Calculations on K4CaZnTe4 [I222] with r2SCAN with independent particles and HSE06's gap, at long wavelengths yield a long-wave birefringence by independent particles of 0.062 and a long-wave refractive index by independent particles of 2.10.
With r2SCAN with independent particles and r2SCAN's gap, at long wavelengths, we obtain for BaGaSiH [P3m1] a long-wave birefringence by independent particles of 0.497 and a long-wave refractive index by independent particles of 3.73.
Calculations on LiTi6Nb3O20 [Cmm2] with r2SCAN with independent particles and HSE06's gap, at long wavelengths yield a long-wave birefringence by independent particles of 0.200 and a long-wave refractive index by independent particles of 2.38.
With r2SCAN+rVV10 with independent particles and r2SCAN+rVV10's gap, at long wavelengths, we obtain for Sn2SeI2 [R-3m] a long-wave birefringence by independent particles of 0.172 and a long-wave refractive index by independent particles of 3.46.
Calculations on InGa2Se3 [Cm] with r2SCAN+rVV10 with independent particles and HSE06's gap, at long wavelengths yield a long-wave birefringence by independent particles of 0.008 and a long-wave refractive index by independent particles of 2.71.
With r2SCAN+rVV10 with independent particles and HSE06's gap, at long wavelengths, we obtain for Ca4SbCl5 [C2/m] a long-wave birefringence by independent particles of 0.103 and a long-wave refractive index by independent particles of 1.99.
Calculations on KMgAs [P4/nmm] with r2SCAN+rVV10 with independent particles and r2SCAN+rVV10's gap, at long wavelengths yield a long-wave birefringence by independent particles of 0.045 and a long-wave refractive index by independent particles of 2.57.
Calculations on orthorhombic germanium monosulfide with r2SCAN+rVV10 with independent particles and HSE06's gap, at long wavelengths yield a long-wave birefringence by independent particles of 0.064 and a long-wave refractive index by independent particles of 3.21. As measured, it has a refractive index of 3.267 (at 589 nm).
Calculations on BaP2 [P21/c] with r2SCAN+rVV10 with independent particles and HSE06's gap, at long wavelengths yield a long-wave birefringence by independent particles of 0.434 and a long-wave refractive index by independent particles of 3.06.
Calculations on AuSbO4 [Cmmm] with r2SCAN+rVV10 with independent particles and HSE06's gap, at long wavelengths yield a long-wave birefringence by independent particles of 0.445 and a long-wave refractive index by independent particles of 2.13.
With r2SCAN+rVV10 with independent particles and r2SCAN+rVV10's gap, at long wavelengths, we obtain for K4HgP2 [R-3m] a long-wave birefringence by independent particles of 0.784 and a long-wave refractive index by independent particles of 2.37.
With r2SCAN+rVV10 with independent particles and HSE06's gap, at long wavelengths, we obtain for ScGaOBr2 [Cmcm] a long-wave birefringence by independent particles of 0.038 and a long-wave refractive index by independent particles of 2.18.